* halite-type Ga0.75Sc0.25N with indium replacing 12.5% of the host cations, relaxed lattice parameters and positions (zero stress), one Ga30Sc12In6N48 SQS, no configurational averaging: r2SCAN+rVV10 (remark: this method missed its lab check) energy relative to the wurtzite phase 437.4 meV per formula unit
* the gas-phase dissociation ZnCpCl⁻ (rearranged) → ZnCp + Cl⁻: ωB97M-V//ωB97X-D3(BJ) (remark: not checked against measurements) dissociation energy (T = 0 K) 1.42 eV
* a-SiO2 (4.1 Si-CH3/nm²), O atom (bonded to C and Hf, and to Si of the surface) of intact adsorbed Hf(OMe)4, adsorption density 0.69 nm⁻²: PBEsol ΔSCF on r2SCAN+rVV10 geometries (remark: not checked against measurements; one small patch, and a learned potential made the glass) O 1s BE shift (ref. O bound to C and Hf in Hf(OMe)4 vapor) 0.82 eV
* cubic AlMo3 [Pm-3n], Co-for-Al substitution (Co_Al): DFT-PBEsol (remark: not checked against measurements) relative formation energy of Co (most stable site = 0) under extreme Mo-rich conditions, at which a native defect forms at no energy cost 0.00 eV, relative formation energy of Co (most stable site = 0) under extreme Al-rich conditions, at which a native defect forms at no energy cost 1.31 eV, relative formation energy of Co (most stable site = 0) at chemical potentials midway between the two limits 0.00 eV
* bare (100) face of TiC, reaction MoO2Cl2 → MoO2Cl* + Cl*, 1.21 nm² of surface per supercell: rev-vdW-DF2//r2SCAN+rVV10 (remark: r2SCAN+rVV10 missed its lab check on barriers; the saddle may be that of another motion) ΔE‡ (from the adsorbed state) 1.07 eV, E_TS − E(separated reactants) -2.19 eV
* amorphous In-Ga-Zn-O (In:Ga:Zn = 3:1:1), Zn atom (bonded to 4 O at 1.91 to 2.02 Å), quenched, defect-free, sample ID 2: LAK on r2SCAN geometries (remark: such values missed their lab check; a learned potential made the glass; the sign means little, as η is near 1) nuclear quadrupole coupling constant C_Q of ⁶⁷Zn -14.1 MHz
* reaction CH3C(C)CHC(CH2)CH3* + O* → CH3C(C)CHC(CH)CH3* + OH* on the Ru(0001) surface: harmonic transition-state theory on RPBE//rev-vdW-DF2 log₁₀(k_1/s⁻¹), forward step, per site with θ = 1 for each adsorbed reactant, T = 200 °C -2.1, log₁₀(k_1/s⁻¹), forward step, per site with θ = 1 for each adsorbed reactant, T = 300 °C 0.6, log₁₀(k_1/s⁻¹), forward step, per site with θ = 1 for each adsorbed reactant, T = 400 °C 2.5, log10 k_b (s⁻¹ per site, unit coverages) at 300 °C 1.5
* monoclinic IGZO [P2/m], defect pair of a Si-for-Ga substitution and an Al-for-Ga substitution (Si_Ga–Al_Ga), Ga and Zn ordered in rows, charge +1, C1 but nearly Cs symmetry, local vibrational mode: the highest of 6, mainly a stretch of O-Si: DFT-r2SCAN (remark: its lab check passed, but had no case like this) isotopic shift Δν in the harmonic approximation (³⁰Si relative to ²⁸Si at the Si atom of the defect) -12.2 cm⁻¹, ¹⁶O → ¹⁸O isotope shift of the harmonic frequency for an O atom 1.63 Å from the defect Si atom -24.8 cm⁻¹